First-principles data

WC predicts that Lu3In3Te5Se (space group Cm) (remark: doubtful: it includes the strain energy of another functional's geometry) has an energy of mixing from LuInSe2 and LuInTe2 in the R3m structure of 1.857 meV/atom.